Relaxed structures from a DFT study of a Ga vacancy near the interface of SiO2 on the polar faces of GaN

They can include metastable forms and reference structures, such as a clean host or a free molecule. Learned potentials proposed many of the starting structures, and made any amorphous part.

A periodic cell (Ga78H6N75O73Si33, net moment 1 μB), relaxed in r2SCAN:
265
Lattice="11.4786 0 0 -0.4415 11.4701 0 0.483 -0.349 25.1699" pbc="T T T"
N 2.289 8.86 0.423
N 8.447 7.214 0.502
N 4.582 11.124 0.592
N 9.369 4.193 0.689
N 6.237 4.892 0.734
N 3.209 5.744 0.704
N 0.102 6.49 0.701
N 5.399 8.021 0.675
N 1.873 0.473 0.835
N 0.994 3.48 0.839
N 10.696 9.574 0.813
N 7.711 10.364 0.833
N 10.302 1.201 0.896
N 7.186 1.939 0.884
N 4.096 2.736 0.952
Ga 1.864 7.072 1.246
Ga 10.241 7.746 1.242
Ga 4.059 9.359 1.201
Ga 3.703 0.897 1.332
Ga 8.002 5.442 1.254
Ga 7.187 8.559 1.312
Ga 1.013 10.102 1.304
Ga 6.748 0.127 1.367
Ga 8.965 2.443 1.429
Ga 2.747 4.006 1.424
Ga 11.108 4.751 1.353
Ga 4.984 6.212 1.357
Ga 0.55 1.715 1.493
Ga 5.865 3.196 1.512
Ga 9.444 10.901 1.483
N 8.046 5.503 3.242
N 1.877 7.055 3.229
N 10.236 7.786 3.232
N 4.073 9.33 3.205
N 6.739 0.136 3.326
N 3.659 0.906 3.315
N 11.13 4.733 3.312
N 4.969 6.265 3.301
N 7.175 8.547 3.267
N 1.001 10.084 3.266
N 0.567 1.689 3.414
N 8.937 2.448 3.382
N 5.852 3.2 3.426
N 2.748 3.986 3.356
N 9.404 10.857 3.406
Ga 3.192 5.779 3.926
Ga 0.101 6.532 3.897
Ga 8.493 7.267 3.92
Ga 5.396 8.061 3.892
Ga 2.323 8.824 3.904
Ga 10.724 9.55 3.94
Ga 4.529 11.1 3.933
Ga 1.896 0.387 3.957
Ga 10.273 1.18 4.02
Ga 7.175 1.913 4.003
Ga 4.067 2.692 3.994
Ga 0.983 3.484 3.992
Ga 9.359 4.25 3.96
Ga 6.304 5.003 3.963
Ga 7.621 10.332 3.952
N 1.881 0.387 5.913
N 7.159 1.926 5.941
N 4.063 2.707 5.947
N 0.982 3.469 5.924
N 9.353 4.253 5.913
N 6.294 5.009 5.908
N 3.203 5.77 5.87
N 0.106 6.528 5.872
N 8.488 7.278 5.882
N 5.404 8.06 5.883
N 2.32 8.83 5.862
N 10.725 9.562 5.895
N 7.617 10.337 5.905
N 4.534 11.112 5.892
N 10.271 1.169 5.967
Ga 8.925 2.459 6.539
Ga 11.132 4.737 6.53
Ga 4.963 6.279 6.52
Ga 1.887 7.044 6.495
Ga 10.248 7.795 6.538
Ga 7.168 8.555 6.524
Ga 4.085 9.329 6.502
Ga 9.395 10.825 6.545
Ga 6.74 0.137 6.561
Ga 3.638 0.904 6.55
Ga 0.58 1.677 6.565
Ga 5.844 3.228 6.558
Ga 2.734 4.004 6.556
Ga 8.036 5.517 6.594
Ga 0.995 10.086 6.567
N 4.914 6.049 8.441
N 1.909 7.042 8.425
N 7.389 8.621 8.448
N 3.924 9.5 8.421
N 6.756 0.148 8.52
N 3.628 0.917 8.503
N 0.595 1.667 8.521
N 8.912 2.456 8.468
N 5.836 3.234 8.508
N 2.696 4.01 8.5
N 11.127 4.713 8.474
N 10.242 7.795 8.495
N 0.987 10.096 8.545
N 9.421 10.817 8.496
N 8.019 5.509 8.562
Ga 10.259 1.177 9.027
Ga 0.14 6.515 9.008
Ga 7.16 1.955 9.146
Ga 4.039 2.744 9.077
Ga 9.363 4.22 9.14
Ga 1.896 0.396 9.232
Ga 0.958 3.455 9.198
Ga 3.17 5.777 9.217
Ga 8.495 7.259 9.25
Ga 2.285 8.778 9.161
Ga 10.723 9.541 9.22
Ga 7.657 10.375 9.208
Ga 4.551 11.175 9.156
Ga 6.279 4.986 9.292
N 10.227 1.175 10.902
N 0.225 6.519 10.871
N 3.982 2.754 10.96
N 7.122 1.947 11.092
N 9.352 4.205 11.075
N 3.227 5.761 11.126
N 2.384 8.792 11.077
N 7.736 10.359 11.135
N 4.537 11.135 11.108
N 0.894 3.423 11.216
N 8.511 7.265 11.205
N 1.926 0.402 11.284
N 6.216 4.947 11.278
N 10.794 9.485 11.256
N 5.497 8.038 11.524
Ga 4.179 9.281 11.459
Ga 11.103 4.841 11.615
Ga 6.793 0.146 11.722
Ga 3.75 1.032 11.743
Ga 0.427 1.564 11.719
Ga 8.919 2.414 11.678
Ga 5.717 3.114 11.746
Ga 10.351 7.593 11.688
Ga 9.533 10.898 11.704
Ga 2.714 3.996 11.813
Ga 8.014 5.447 11.798
Ga 1.9 7.004 11.798
Ga 1.115 10.024 11.915
Ga 4.922 6.282 12.021
Ga 7.254 8.609 11.951
O 10.642 6.037 13.068
O 10.959 0.334 13.201
O 4.889 2.038 13.215
H 2.705 3.935 13.337
H 1.667 6.949 13.304
O 8.967 2.028 13.448
O 6.683 -0.152 13.467
O 8.2 5.29 13.584
O 7.56 8.993 13.722
O 1.49 9.763 13.661
O 4.778 6.212 13.858
Si 9.839 0.959 14.278
Si 9.621 5.58 14.263
Si 7.12 10.381 14.436
Si 4.977 2.425 14.82
O 8.51 11.184 14.819
O 6.097 3.617 14.878
O 3.204 8.066 14.885
Si 2.413 9.478 14.937
O 10.165 4.266 15.001
O 3.562 10.636 14.968
Si 3.927 6.643 15.155
O 3.534 2.939 15.333
O 9.635 6.839 15.282
O 2.769 5.508 15.407
O 10.61 1.696 15.488
O 1 3.492 15.726
O 6.123 10.239 15.724
O 5.436 1.196 15.753
Si 10.911 3.215 15.971
Si 2.506 4.017 15.97
O 7.38 5.847 16.038
Si 4.754 11.074 15.983
Si 6.796 4.315 16.167
O 1.552 9.531 16.296
Si 8.53 6.949 16.445
O 4.784 6.789 16.568
O 7.925 3.304 16.722
O 8.195 8.525 16.67
O 10.514 9.87 16.859
O 5.635 4.441 17.3
O 10.366 3.352 17.508
Si 0.51 9.581 17.502
Si 9.034 9.652 17.495
O 4.245 10.8 17.494
O 2.665 4.055 17.557
O 8.126 10.977 17.696
Si 5.281 5.927 17.87
O 9.128 6.466 17.871
Si 8.832 3.205 18.071
O 0.528 8.161 18.305
O 0.935 10.786 18.522
O 6.614 6.426 18.698
O 8.579 1.821 18.848
Si 2.763 4.852 18.939
O 4.082 5.801 18.941
Si 4.885 -0.176 19.023
Si 8.019 0.315 19.006
O 9.384 9.188 19.016
O 8.368 4.365 19.116
Si 8.149 5.973 19.069
O 6.428 0.273 19.155
O 1.471 5.795 19.189
O 3.999 1.163 19.279
Si 1.003 7.291 19.59
Si 1.205 -0.143 20.048
O 2.901 3.663 20.005
O 4.031 10.049 20.007
O 2.28 8.039 20.241
O 1.649 1.398 20.273
Si 3.128 2.097 20.29
Si 9.444 10.102 20.36
O 8.155 11.071 20.351
O 8.61 6.634 20.462
O 10.703 11.107 20.465
O 11.249 7.12 20.652
Si 2.875 9.375 20.936
O 1.683 10.462 21.052
Si 9.789 7.365 21.298
O 9.513 8.953 21.483
O 3.959 2.181 21.672
O 5.353 0.031 22.321
O 3.246 8.938 22.466
Si 4.834 1.466 22.801
O 9.673 6.753 22.823
O 5.733 8.956 23.392
O 4.912 4.462 23.497
O 11.06 4.58 23.527
O 2.319 5.043 23.547
O 1.116 7.647 23.493
O 6.047 2.23 23.571
O 9.766 2.225 23.607
O 8.358 4.415 23.619
O 6.974 6.562 23.642
O 1.115 1.196 23.715
O 7.785 -0.245 23.794
O 4.275 6.905 23.785
O 8.319 8.637 23.817
Si 2.279 8.705 23.766
Ga 5.599 10.694 23.768
O 9.911 10.654 23.816
O 3.699 1.02 23.943
Ga 0.751 5.898 23.907
Si 8.528 7.052 23.929
O 1.623 10.201 23.863
Si 9.785 3.765 24.032
Ga 6.599 4.001 23.953
Ga 10.851 0.897 24.09
Si 3.769 5.38 24.075
Si 5.733 7.556 24.072
Si 2.302 0.28 24.244
Si 8.444 10.171 24.23
H 7.641 1.561 25.027
H 1.485 3.077 24.985
H 11.122 9.346 24.966
H 4.66 2.415 25.107

A periodic cell (Ga78H6N75O73Si33, charge +2, net moment 1 μB), relaxed in r2SCAN:
265
Lattice="11.4786 0 0 -0.4415 11.4701 0 0.483 -0.349 25.1699" pbc="T T T"
N 2.277 8.855 0.416
N 8.447 7.203 0.494
N 4.582 11.122 0.578
N 9.365 4.184 0.696
N 6.232 4.884 0.744
N 3.198 5.74 0.713
N 0.092 6.485 0.7
N 5.395 8.011 0.674
N 1.866 0.463 0.839
N 0.984 3.471 0.84
N 10.69 9.564 0.819
N 7.711 10.362 0.827
N 10.298 1.193 0.896
N 7.183 1.931 0.883
N 4.088 2.729 0.948
Ga 8.001 5.437 1.23
Ga 1.849 7.074 1.222
Ga 10.233 7.739 1.231
Ga 4.046 9.361 1.156
Ga 6.744 0.117 1.346
Ga 3.698 0.886 1.305
Ga 11.102 4.746 1.342
Ga 4.976 6.202 1.336
Ga 7.194 8.557 1.271
Ga 1.007 10.095 1.295
Ga 8.963 2.433 1.418
Ga 2.736 3.994 1.403
Ga 0.544 1.704 1.484
Ga 5.859 3.18 1.493
Ga 9.441 10.896 1.473
N 8.047 5.504 3.243
N 1.858 7.059 3.231
N 10.223 7.783 3.24
N 7.183 8.55 3.238
N 4.053 9.341 3.174
N 6.733 0.13 3.323
N 3.651 0.901 3.31
N 11.124 4.731 3.318
N 4.955 6.255 3.318
N 0.997 10.075 3.272
N 0.559 1.679 3.415
N 8.931 2.445 3.386
N 5.841 3.184 3.422
N 2.735 3.969 3.353
N 9.401 10.852 3.407
Ga 5.395 8.095 3.778
Ga 1.89 0.38 3.945
Ga 9.356 4.244 3.949
Ga 6.317 4.975 3.897
Ga 3.146 5.764 3.862
Ga 0.082 6.532 3.887
Ga 8.481 7.271 3.908
Ga 2.322 8.826 3.895
Ga 10.721 9.547 3.932
Ga 7.619 10.332 3.93
Ga 4.522 11.1 3.912
Ga 10.266 1.173 4.01
Ga 7.173 1.903 3.989
Ga 4.056 2.676 3.979
Ga 0.967 3.471 3.981
N 5.403 8.082 5.77
N 1.878 0.375 5.913
N 7.148 1.936 5.939
N 0.968 3.46 5.927
N 9.335 4.261 5.919
N 6.279 5 5.91
N 3.173 5.751 5.871
N 0.09 6.532 5.884
N 8.454 7.289 5.901
N 2.342 8.823 5.885
N 10.729 9.557 5.901
N 7.61 10.337 5.903
N 4.532 11.102 5.894
N 10.258 1.165 5.97
N 4.053 2.691 5.953
Ga 4.949 6.3 6.099
Ga 6.737 0.146 6.546
Ga 3.632 0.88 6.549
Ga 8.918 2.458 6.531
Ga 5.824 3.214 6.544
Ga 2.72 3.97 6.541
Ga 11.121 4.733 6.517
Ga 1.866 7.045 6.48
Ga 10.223 7.804 6.532
Ga 7.132 8.572 6.487
Ga 4.112 9.323 6.477
Ga 9.391 10.817 6.536
Ga 0.57 1.659 6.554
Ga 8.022 5.523 6.581
Ga 1.001 10.076 6.568
N 1.917 7.027 8.419
N 6.762 0.181 8.506
N 3.655 0.842 8.511
N 0.588 1.623 8.518
N 8.906 2.468 8.466
N 5.801 3.253 8.509
N 2.693 3.967 8.496
N 11.122 4.718 8.47
N 10.129 7.806 8.497
N 6.83 8.605 8.492
N 4.415 9.206 8.476
N 9.388 10.766 8.493
N 7.948 5.532 8.563
N 1.066 10.029 8.55
N 5.451 8.201 8.716
Ga 10.236 1.142 9.021
Ga 0.058 6.543 9.001
Ga 4.027 2.679 9.103
Ga 9.373 4.223 9.141
Ga 1.906 0.356 9.242
Ga 7.169 1.94 9.155
Ga 0.909 3.402 9.208
Ga 8.334 7.319 9.247
Ga 2.43 8.742 9.157
Ga 10.739 9.528 9.221
Ga 7.604 10.358 9.196
Ga 4.599 11.108 9.161
Ga 2.888 5.665 9.31
Ga 6.435 4.777 9.435
N 10.213 1.166 10.891
N 0.231 6.526 10.855
N 3.979 2.733 10.979
N 7.116 1.951 11.095
N 9.345 4.216 11.066
N 3.249 5.743 11.124
N 2.423 8.785 11.068
N 7.724 10.338 11.118
N 4.542 11.113 11.114
N 0.884 3.412 11.219
N 8.477 7.282 11.188
N 10.796 9.479 11.248
N 1.922 0.389 11.281
N 6.217 4.926 11.321
Ga 11.103 4.847 11.623
Ga 4.19 9.282 11.583
Ga 6.8 0.136 11.729
Ga 0.409 1.535 11.742
Ga 8.922 2.414 11.679
Ga 10.334 7.596 11.68
N 5.491 8.042 11.655
Ga 9.52 10.887 11.701
Ga 3.747 1.001 11.762
Ga 5.702 3.072 11.819
Ga 2.708 3.955 11.842
Ga 8.036 5.47 11.827
Ga 1.902 7.023 11.801
Ga 1.119 10.012 11.908
Ga 7.244 8.616 12.013
Ga 4.934 6.294 12.087
O 10.616 6.069 13.042
O 10.961 0.343 13.186
O 4.883 2.017 13.235
H 1.7 6.881 13.302
O 8.977 2.042 13.441
H 2.696 3.967 13.361
O 6.699 -0.171 13.466
O 8.203 5.303 13.595
O 1.533 9.733 13.633
O 7.638 9.018 13.747
O 4.761 6.117 13.888
Si 9.849 0.979 14.284
Si 9.629 5.595 14.278
Si 7.146 10.391 14.464
O 3.233 8.048 14.84
O 8.52 11.216 14.831
Si 4.984 2.424 14.85
O 6.118 3.601 14.871
Si 2.436 9.458 14.936
O 10.2 4.27 14.967
O 3.581 10.619 14.964
Si 3.926 6.622 15.18
O 3.541 2.959 15.327
O 9.651 6.846 15.292
O 2.747 5.516 15.438
O 10.633 1.713 15.476
O 1.013 3.493 15.732
O 6.135 10.242 15.733
O 5.435 1.187 15.765
Si 10.925 3.229 15.974
Si 2.511 4.018 15.999
O 7.397 5.845 16.028
Si 4.757 11.064 16.001
Si 6.809 4.314 16.167
O 1.562 9.5 16.278
Si 8.539 6.95 16.459
O 4.789 6.791 16.576
O 7.938 3.303 16.717
O 8.204 8.524 16.674
O 10.53 9.852 16.852
O 5.637 4.442 17.284
O 10.37 3.37 17.499
Si 0.525 9.561 17.497
Si 9.055 9.645 17.502
O 4.239 10.793 17.503
O 2.683 4.035 17.579
O 8.153 10.974 17.694
Si 5.29 5.923 17.878
O 9.139 6.459 17.877
Si 8.839 3.204 18.073
O 0.545 8.142 18.297
O 0.954 10.767 18.513
O 6.625 6.421 18.694
O 8.595 1.816 18.842
O 4.092 5.795 18.947
Si 4.901 -0.184 19.035
Si 8.038 0.31 19.003
Si 2.775 4.845 18.958
O 9.405 9.177 19.02
O 6.446 0.26 19.141
O 8.371 4.359 19.118
Si 8.157 5.967 19.075
O 1.482 5.785 19.199
O 4.024 1.158 19.306
Si 1.014 7.283 19.59
Si 1.218 -0.149 20.035
O 2.919 3.661 20.025
O 4.054 10.036 20.013
O 2.286 8.036 20.247
O 1.652 1.395 20.252
Si 3.13 2.091 20.297
Si 9.458 10.096 20.362
O 8.171 11.067 20.351
O 8.615 6.628 20.468
O 10.72 11.094 20.465
O 11.258 7.118 20.653
Si 2.885 9.373 20.93
O 1.703 10.47 21.049
Si 9.799 7.364 21.291
O 9.516 8.95 21.491
O 3.927 2.175 21.702
O 5.362 0.037 22.3
O 3.243 8.942 22.473
Si 4.828 1.457 22.801
O 9.685 6.745 22.822
O 5.732 8.948 23.395
O 4.904 4.449 23.514
O 11.06 4.557 23.536
O 1.1 7.641 23.492
O 6.038 2.219 23.587
O 9.743 2.209 23.625
O 8.355 4.416 23.638
O 2.306 5.034 23.561
O 6.972 6.548 23.639
O 1.117 1.206 23.73
Si 2.259 8.704 23.749
Ga 5.607 10.691 23.735
O 7.79 -0.249 23.791
O 4.271 6.896 23.787
O 8.313 8.624 23.826
O 9.92 10.641 23.821
Ga 6.595 3.99 23.937
Ga 0.735 5.893 23.887
Si 8.53 7.037 23.912
O 1.589 10.191 23.869
O 3.71 0.979 23.957
Si 9.779 3.752 24.033
Ga 10.85 0.888 24.075
Si 3.759 5.374 24.071
Si 5.731 7.543 24.059
Si 2.295 0.268 24.239
Si 8.447 10.163 24.218
H 7.643 1.554 25.025
H 1.468 3.066 24.985
H 11.119 9.338 24.971
H 4.658 2.411 25.102

A periodic cell (Ga78H6N75O73Si33, charge +3), relaxed in r2SCAN:
265
Lattice="11.4786 0 0 -0.4415 11.4701 0 0.483 -0.349 25.1699" pbc="T T T"
N 2.29 8.852 0.428
N 8.455 7.199 0.508
N 4.589 11.123 0.592
N 9.376 4.183 0.709
N 6.243 4.882 0.746
N 3.209 5.738 0.712
N 0.107 6.483 0.709
N 5.405 8.013 0.68
N 1.878 0.465 0.85
N 10.7 9.564 0.829
N 7.721 10.363 0.849
N 10.31 1.191 0.91
N 7.192 1.933 0.901
N 1.001 3.472 0.852
N 4.101 2.732 0.967
Ga 8.008 5.431 1.239
Ga 1.866 7.068 1.229
Ga 10.246 7.736 1.229
Ga 4.058 9.359 1.159
Ga 6.752 0.119 1.349
Ga 3.709 0.89 1.311
Ga 11.115 4.744 1.345
Ga 4.986 6.198 1.33
Ga 7.202 8.554 1.276
Ga 1.019 10.095 1.292
Ga 8.974 2.432 1.425
Ga 2.751 4 1.419
Ga 0.557 1.707 1.49
Ga 5.871 3.188 1.51
Ga 9.454 10.896 1.481
N 1.88 7.048 3.246
N 10.243 7.781 3.247
N 4.07 9.332 3.197
N 6.746 0.131 3.342
N 3.666 0.899 3.327
N 11.139 4.726 3.325
N 8.052 5.496 3.259
N 4.97 6.249 3.3
N 7.192 8.544 3.26
N 1.007 10.076 3.279
N 0.576 1.681 3.428
N 8.945 2.439 3.397
N 5.856 3.193 3.443
N 2.755 3.978 3.373
N 9.415 10.849 3.426
Ga 5.401 8.059 3.78
Ga 1.903 0.38 3.949
Ga 9.371 4.24 3.948
Ga 6.312 4.995 3.934
Ga 3.19 5.771 3.902
Ga 0.102 6.523 3.886
Ga 8.503 7.259 3.893
Ga 2.326 8.818 3.881
Ga 10.736 9.542 3.936
Ga 7.632 10.33 3.922
Ga 4.535 11.097 3.905
Ga 10.284 1.175 4.016
Ga 7.186 1.91 3.995
Ga 4.071 2.68 3.986
Ga 0.988 3.475 3.988
N 5.414 8.055 5.792
N 1.893 0.372 5.926
N 0.993 3.462 5.939
N 9.361 4.249 5.92
N 6.292 5.015 5.931
N 3.21 5.767 5.899
N 0.102 6.526 5.888
N 8.484 7.277 5.906
N 2.341 8.82 5.891
N 10.746 9.553 5.915
N 7.625 10.327 5.932
N 4.546 11.089 5.921
N 10.28 1.159 5.985
N 7.163 1.931 5.953
N 4.071 2.687 5.964
Ga 4.97 6.298 6.374
Ga 7.155 8.547 6.392
Ga 4.111 9.304 6.383
Ga 6.752 0.148 6.545
Ga 3.644 0.884 6.549
Ga 8.938 2.454 6.53
Ga 5.842 3.226 6.545
Ga 2.744 3.985 6.546
Ga 11.14 4.727 6.525
Ga 1.873 7.036 6.485
Ga 10.25 7.796 6.534
Ga 9.416 10.816 6.537
Ga 0.594 1.667 6.562
Ga 8.051 5.503 6.578
Ga 1.014 10.079 6.576
N 1.887 7.038 8.426
N 6.772 0.177 8.511
N 3.683 0.83 8.514
N 0.627 1.65 8.535
N 8.924 2.454 8.468
N 5.825 3.32 8.513
N 2.758 4.041 8.505
N 11.14 4.708 8.482
N 10.156 7.804 8.508
N 4.452 9.002 8.534
N 9.398 10.761 8.505
N 8.024 5.503 8.558
N 5.096 6.726 8.557
N 5.431 8.051 8.643
N 6.754 8.437 8.553
N 1.074 10.043 8.573
Ga 10.269 1.162 9.021
Ga 0.094 6.517 9.01
Ga 7.167 2.005 9.137
Ga 4.059 2.711 9.072
Ga 9.383 4.208 9.143
Ga 0.979 3.455 9.201
Ga 3.158 5.822 9.187
Ga 8.424 7.245 9.24
Ga 2.352 8.716 9.205
Ga 10.748 9.522 9.234
Ga 7.626 10.407 9.204
Ga 4.625 11.134 9.188
Ga 1.927 0.372 9.254
Ga 6.301 5.046 9.283
N 10.235 1.175 10.893
N 3.984 2.715 10.949
N 0.216 6.546 10.871
N 7.13 1.969 11.079
N 9.347 4.225 11.078
N 3.243 5.765 11.085
N 2.528 8.78 11.105
N 7.734 10.357 11.118
N 4.571 11.079 11.11
N 0.895 3.427 11.235
N 8.412 7.307 11.188
N 1.945 0.389 11.294
N 6.189 4.979 11.27
N 10.821 9.476 11.258
Ga 11.101 4.861 11.633
Ga 4.403 9.17 11.598
Ga 6.806 0.176 11.734
Ga 0.433 1.545 11.746
Ga 8.935 2.421 11.681
Ga 10.322 7.607 11.71
Ga 9.567 10.902 11.707
Ga 3.772 0.989 11.765
Ga 5.707 3.077 11.753
Ga 2.708 3.945 11.79
Ga 8.01 5.459 11.808
Ga 1.901 7.019 11.793
Ga 1.174 10.011 11.924
Ga 7.217 8.672 11.989
Ga 4.821 6.046 12.141
O 10.571 6.101 13.039
O 10.97 0.343 13.19
O 4.894 2.019 13.206
H 2.875 4.056 13.303
H 1.726 6.872 13.299
O 8.924 1.975 13.426
O 6.223 11.274 13.453
O 8.156 5.325 13.58
O 7.476 8.947 13.748
O 1.475 9.726 13.661
O 4.855 6.345 13.884
Si 9.831 0.946 14.277
Si 9.583 5.602 14.27
Si 7.093 10.371 14.468
Si 4.96 2.43 14.828
O 8.516 11.139 14.77
O 6.055 3.646 14.858
O 10.162 4.251 14.901
O 3.189 8.079 14.879
Si 2.397 9.494 14.959
O 3.553 10.647 14.951
Si 3.928 6.683 15.205
O 3.498 2.925 15.295
O 2.822 5.492 15.336
O 9.622 6.837 15.298
O 10.603 1.708 15.459
O 5.432 1.203 15.742
O 0.985 3.534 15.675
O 6.096 10.251 15.739
Si 10.899 3.237 15.934
Si 2.497 4.024 15.957
O 7.367 5.855 16.027
Si 4.722 11.088 16.003
Si 6.771 4.327 16.166
O 1.542 9.556 16.305
Si 8.511 6.956 16.466
O 4.775 6.816 16.596
O 7.899 3.305 16.691
O 8.183 8.534 16.66
O 10.506 9.864 16.851
O 5.603 4.455 17.284
O 10.339 3.393 17.453
O 2.649 4.095 17.533
Si 0.495 9.587 17.518
Si 9.032 9.652 17.501
O 4.198 10.819 17.498
O 8.121 10.977 17.675
Si 5.268 5.93 17.9
O 9.113 6.474 17.882
Si 8.814 3.209 18.044
O 0.528 8.158 18.297
O 0.908 10.789 18.539
O 6.605 6.423 18.706
O 8.583 1.819 18.808
Si 2.74 4.855 18.945
Si 4.874 -0.171 19.035
Si 8.013 0.319 18.986
O 4.061 5.802 18.954
O 9.383 9.191 19.019
O 6.42 0.276 19.12
O 8.347 4.359 19.093
Si 8.139 5.967 19.082
O 1.449 5.795 19.194
O 3.992 1.163 19.31
Si 0.995 7.296 19.592
O 2.881 3.652 19.987
O 4.036 10.043 20.008
Si 1.189 -0.146 20.071
O 2.277 8.036 20.24
O 1.632 1.394 20.298
Si 3.108 2.095 20.31
O 8.143 11.081 20.335
Si 9.425 10.103 20.369
O 8.605 6.612 20.477
O 10.693 11.091 20.504
O 11.24 7.146 20.656
Si 2.874 9.372 20.93
O 1.685 10.459 21.062
Si 9.778 7.37 21.297
O 9.46 8.949 21.491
O 3.927 2.198 21.701
O 5.358 0.05 22.301
O 3.245 8.937 22.467
Si 4.827 1.474 22.802
O 9.685 6.751 22.829
O 5.732 8.955 23.402
O 4.917 4.458 23.511
O 11.069 4.559 23.549
O 1.107 7.642 23.506
O 6.042 2.224 23.593
O 9.746 2.208 23.642
O 2.317 5.033 23.559
O 6.973 6.549 23.645
O 1.121 1.202 23.741
O 8.367 4.425 23.65
Ga 5.611 10.7 23.729
O 7.794 -0.249 23.814
O 4.273 6.903 23.796
Si 2.272 8.702 23.752
O 9.924 10.636 23.839
Ga 6.605 3.992 23.939
Ga 0.748 5.892 23.891
Si 8.532 7.03 23.923
O 8.311 8.62 23.855
O 1.611 10.192 23.883
O 3.714 0.995 23.964
Si 9.788 3.753 24.043
Ga 10.855 0.885 24.082
Si 3.769 5.375 24.07
Si 5.735 7.548 24.062
Si 2.306 0.272 24.247
Si 8.452 10.16 24.235
H 7.648 1.56 25.042
H 1.491 3.067 24.996
H 11.125 9.34 24.981
H 4.675 2.415 25.12
